First-principles data

DFT-PBEsol predicts that BeZnSe2 (space group #31) has a volume per atom of 19.4 Å³/atom.
DFT-HSE06 predicts that V2MoFe (space group #225) has a polycrystalline Poisson's ratio ν (Hill average) of 0.282, a polycrystalline longitudinal sound velocity of 7.103 km/s, a polycrystalline shear wave velocity of 3.914 km/s and a Debye temperature (elastic) of 556.5 K.
optB88-vdW predicts that ScRhIr2 (space group #123) (remark: without LO-TO splitting) has a top zone-centre optical mode of 242 cm-1.
RS-DDH+SOC predicts that bismuth(III) arsenate (space group #60) has a computed min. direct gap of 3.996 eV.
DFT-PBEsol predicts that Mo4Pt3Cu (space group #35) has a ρ(300 K) of 29.5 μΩ cm.
LAK predicts that ordered Sn0.125Ge0.75Si0.125 (space group #160) (remark: doubtful: it includes the strain energy of another functional's geometry) has a heat of formation of 0.07 eV per atom.
HSE06+D3(BJ) gives Pt3SeS3Te2 (space group #156) (-2.4% biaxial strain in the (0001) plane) (remark: doubtful: it relaxed to a cell whose proportions differ from the given one's by over 8%) a density of states within about 0.2 eV of the Fermi energy of 0.199 states/eV per atom, a ΔE vs. the undeformed cell of 15.12 meV per atom and an average in-plane stress (σ_xx + σ_yy)/2 (tensile > 0) of -5.307 GPa.
DFT-HSE06 predicts that zinc(II) selenide has a computed band gap of 2.55 eV. Measurements on ZnSe (F-43m) find a band gap of 2.69 eV.
DFT-HSE06 gives Ag2PbSnCl6 (space group R3) a Debye temperature (elastic) of 91.52 K.
DFT-HSE06 predicts that Sr3Hf3Sb2P4 (space group #2) has a K_0 of 69 GPa.
DFT-HSE06 predicts that Ba6Se3Te2S (space group #12) has a heat of formation of -2.19 eV per atom.
PET-OMat-S (machine-learned potential) predicts that YPdP (space group P63/mmc) (+1% biaxial strain in the (0001) plane) has a ΔE vs. the undeformed cell of 2.892 meV per atom and an average in-plane stress (σ_xx + σ_yy)/2 (tensile > 0) of 2.421 GPa.
vdW-DF3-opt1 predicts that Ti3InN (space group Pm-3m) (+2% biaxial strain in the (001) plane, other dimensions held) (remark: without LO-TO splitting) has a top zone-centre optical mode of 578 cm-1.
TM gives In2B3N5 (space group I-4m2) a volume per atom of 9.0 Å³/atom.
GLLB-SC gives scheelite strontium tungstate (+1.5% uniaxial strain along [110], other dimensions held) a computed band gap of 6.99 eV.
rev-vdW-DF2 predicts that Ti3Pt3Ge2Pb (space group I-4m2) (remark: doubtful: it includes the strain energy of another functional's geometry) has a heat of formation of -0.69 eV per atom.